Computed values

Calculations on ZrV2O6 (Cm, monoclinic) with r2SCAN+U and HSE06 (remark: signs depend on the cell's orientation) yield a piezoelectric coefficient e11 of -0.27 C/m2, a piezoelectric coefficient e12 of 0.42 C/m2, a piezoelectric coefficient e13 of 0.19 C/m2, a piezoelectric coefficient e15 of 0.78 C/m2, a piezoelectric coefficient e24 of 1.15 C/m2 and a piezoelectric coefficient e26 of 0.48 C/m2.
Calculations on free carriers (electrons) in half-Heusler TiNiSn with r2SCAN with spin–orbit coupling (remark: The undoped crystal's own electrons and holes change the coefficient by 10 μV/K or more up to 10¹⁹ per cm³ at 600 K and up to 10²⁰ at 900 K, and the second set's often at heavier doping and lower temperature too. Those values hang on the gap, and on giving electrons and holes the same relaxation time. HSE06 gives these bands a gap of 0.60 eV) yield a maximum S²σ/τ at 300 K of 15 ×10¹⁰ W/(m K² s), a maximum S²σ/τ at 600 K of 39 ×10¹⁰ W/(m K² s) and a maximum S²σ/τ at 900 K of 65 ×10¹⁰ W/(m K² s).